Calculated properties

crystal  system  method  remark  result
Cu2O(111) (clean surface)  surface Cu atom (bonded to O, and to O of the adsorbate; 0.6 Å below the adsorbate-free surface's top heavy atom) beside reacted MeSO3H (split into CH3O3S (on Cu) and H (on O)), adsorbed at a surface density of 0.81 × 10¹⁴ per cm²  PBEsol ΔSCF on r2SCAN+rVV10 geometries  its lab check passed, but had no case like this; another termination may be more stable; the surface is metastable, as it has a lower form; includes a rearrangement of the slab; other products may be lower; less sure for a transition metal in a compound  XPS chemical shift of Cu 2p3/2 from the substrate component 0.20 eV
hydroxylated α-Al2O3(0001), with 15.3 bridging OH per nm²  Cu atom (in C8H17Cu2N2; bonded to N and Cu, and to O of the surface; one of 2 alike) of the adsorbed product of the step O-H* + [Cu(iPr-amd)]2 → O-Cu2(iPr-amd)* + HiPr-amd (iPr-amd = N,N'-diisopropylacetamidinato), coverage 0.73 per nm²  HSE06 ΔSCF on r2SCAN+rVV10 geometries  not checked against measurements; the product may have lower forms; less sure for a transition metal in a compound  core-level Cu 2p3/2 binding-energy shift (relative to Cu bonded to 2 N in gaseous [Cu(iPr-amd)]2) -0.81 eV